DFT results

We ran HISS on Ti7Sn [I4/mmm] and found that its calculated energy band gap is 0.0 eV.
We ran HSE06 hybrid DFT on ZrTi2Pt2NiGe3 [P1] (P1 order with 50% unlike pairs) and found that its calculated energy band gap is 1.1 eV.
When LiOsCl6 [R-3] is calculated with r2SCAN meta-GGA, the calculated energy band gap is 0.7 eV.
We ran evGW0@PBEsol on Pb3CdSe4 [Amm2] and found that its calculated energy band gap is 0.8 eV.
When KNbO3 [Pm-3m] (under 16 GPa) is calculated with r2SCAN meta-GGA, the calculated energy band gap is 2.1 eV.
We ran HISS on CoPtCu6 [P-6m2] (using the CoPtNi6 cell parameters) and found that its calculated energy band gap is 0.0 eV.
We ran DFT (PBEsol) on In4AlN5 [Cm] (remark: doubtful: the gap is so narrow that the bands may be crossed or inverted) and found that its calculated energy band gap is 0.1 eV.
When GeBr3 [R-3] is calculated with r2SCANh, the calculated energy band gap is 3.8 eV.
We ran DFT (PBEsol) on IrTi7 [Fmmm] and found that its calculated energy band gap is 0.0 eV.
When SiGe [P63mc] is calculated with HSE06 hybrid DFT, the calculated energy band gap is 1.2 eV. When Si0.5Ge0.5 (alloy, amorphous) is measured, the optical gap is 1.45 eV (film, hydrogenated a-Si,Ge:H, about 50 at.% Ge, glow discharge, Tauc plot).
We ran PBE0+SOC on Ba4Zr3Se10 [I4/mmm] and found that its calculated energy band gap is 1.3 eV.
When Au4B4TeSSe6 [P1] (using the Ag4B4TeSSe6 cell parameters) is calculated with BEEF-vdW, the calculated energy band gap is 1.0 eV.
We ran DFT (PBEsol) on ZrTa2SnSe8 [P2/m] and found that its calculated energy band gap is 0.0 eV.
When FeCoSi [Pnma] (under 2.5 GPa) is calculated with HISS, the calculated energy band gap is 0.0 eV.
When LaNaSeSO8 [P3m1] (using the LaAgSeSO8 cell parameters) is calculated with TPSSh, the calculated energy band gap is 5.2 eV.
We ran HSE06 hybrid DFT on FeSi [Pm-3m] (+1% biaxial strain in the (111) plane) and found that its calculated energy band gap is 0.0 eV. In experiments on unstrained FeSi (B20, P213), the band gap is 0.05 eV (at low temperature, approximate).